Simulation summary

Crystal; Space group; Case; Theory; Remark; Result
Ag3MnP2O8; P-1; neutral Mn-on-P antisite defect, supercell of 42 atoms; PBE0; -; "theoretical maximum gap around the Fermi energy 3.284 eV; theoretical occupied-unoccupied gap 3.284 eV; total magnetization of the cell 14 μ_B; largest on-site spin moment 3.507 μ_B"
MgTi2Ir2; P4/mbm; (100) surface, 11.1 Å film; r2SCAN+SOC; -; workfunction 4.0 eV
TaWSe4; Pmma; two-dimensional crystal, thickness 1 layer; r2SCAN meta-GGA; -; workfunction 5.4 eV
CuBC4N4; P-43m; As substituting for B, 1 in 4; GGA-PBEsol; -; energy of substitution 4.1 eV
ScGa5Al2N8; Cm; -; r2SCAN meta-GGA; -; "a 21.39 Å; length of lattice vector b 3.201 Å; unit-cell edge length c 5.560 Å"
InGa2P3 (100); C2/m; 11.9 Å slab; GGA-PBEsol; -; theoretical band gap 0.4 eV
BaAl2S4; P4/nbm; -; r2SCAN+SOC; -; conduction-band effective mass 0.63 m₀
LiTlCl4; C2/m; sheet, 3 layers; TASK; -; theoretical minimum vertical band gap 3.244 eV
B2NP; Pmc21; S substituting for P, 1 in 16; HSE06 hybrid DFT; doubtful: it includes the strain energy of another functional's geometry; energy of substitution 2.0 eV
Fe3Ge; Pm-3m; Bi substituting for Fe, 16.7% Bi; HSE06 hybrid DFT; -; "density of states N(E) averaged over approximately EF ± 0.4 eV 0.361 states/eV per atom; DOS spin polarization near EF -26.66 %; total magnetization of the cell 15.29 μ_B; largest on-site spin moment 3.189 μ_B"
ZrTaC2; Pmmn; (010) surface, 6.8 Å film; optB88-vdW; doubtful: it includes the strain energy of another functional's geometry; surface formation energy 1.8 J m⁻²
K2InGaTe4; I-4; -; r2SCAN meta-GGA; -; conduction-band effective mass 0.31 m₀
Nb2WRuO8 (010); Cmmm; 10.3 Å slab; DFT-LDA; doubtful: it includes the strain energy of another functional's geometry; surface formation energy 1.5 J m⁻²
ramsdellite TiO2; Pnma; Pt substitutional on Ti, substituted fraction x = 1/8; DFT-LDA; doubtful: it includes the strain energy of another functional's geometry; energy of substitution 8.2 eV
AgCuF6; P312; neutral O in an interstitial position, pure-element reservoirs, 24-atom supercell; GGA-PBEsol; -; energy of formation 1.9 eV
Pb2Sn2SeTe3; C2/m; (010) surface, 6.7 Å film; PET-OMat-S (machine-learned potential); -; surface formation energy 0.4 J m⁻²
La6Sb2AsTe3; P-1; Y substitutional on La (next to 2 As, 1 Sb and 3 Te), substituted fraction x = 1/18; HSE06 hybrid DFT; -; density of states N(E) averaged over approximately EF ± 0.4 eV 0.340 states/eV per atom
Hf2Nb2CN3; P2/m; (110) surface, 10.7 Å film; HISS; doubtful: it includes the strain energy of another functional's geometry; surface formation energy 2.2 J m⁻²
Ir3Zn (11-20); P-6m2; 8.2 Å slab; DFT-LDA; -; density of states N(E) averaged over approximately EF ± 0.2 eV 1.090 states/eV per atom
AgCu2SbSe4; I-42m; Hg substitutional on Ag, substituted fraction x = 1/4; HSE12s; -; density of states N(E) averaged over approximately EF ± 0.4 eV 0.176 states/eV per atom
CsKCdSn; Amm2; neutral K-on-Cs antisite defect, pure-element reservoirs, 32-atom supercell; PET-MAD-S 1.6 (machine-learned potential); -; energy of formation 0.0 eV
Cs2CuAuCl2Br4; I4/mmm; -; GGA-PBEsol; -; incompressibility 16 GPa
Y4Au3Zn (110); P4/mmm; 12.6 Å slab; HSE12s; -; density of states N(E) averaged over approximately EF ± 0.2 eV 0.618 states/eV per atom
In2Al3P4Sb; Cm; (010) surface, 8.2 Å film; r2SCAN+SOC; doubtful: it includes the strain energy of another functional's geometry; surface formation energy 0.7 J m⁻²
Sc3Au2Cu; P4/mmm; -; r2SCAN meta-GGA; -; formation energy per atom -0.7 eV/atom
Zr2Pt3Se10; C2/m; two-dimensional crystal, 2 ML; HSEsol+SOC; -; EA 4.6 eV
Be2SSe; P-4m2; Te substitutional on S, substituted fraction x = 1/16; HSE12; -; "theoretical maximum gap around the Fermi energy 3.602 eV; theoretical occupied-unoccupied gap 3.602 eV"
Nb2TiMoC4; I-4m2; neutral Nb-on-Ti antisite defect, supercell of 32 atoms; r2SCAN+SOC; -; density of states N(E) averaged over approximately EF ± 0.4 eV 0.389 states/eV per atom
Sc4AsSe4; I4/m; -; GGA-PBEsol; -; softest optical mode frequency at q = 0 (negative if unstable) 87.04 1/cm
HfZrRuSi2; C2/m; -; GGA-PBEsol; -; formation energy per atom -0.9 eV/atom
IrIn5; Pmma; neutral vacancy on the In sublattice (site 1 of 4), supercell of 24 atoms; MVS; -; density of states N(E) averaged over approximately EF ± 0.4 eV 0.407 states/eV per atom
Y4RhNi; C2/c; -; r2SCAN meta-GGA; -; shortest interatomic contact 2.723 Å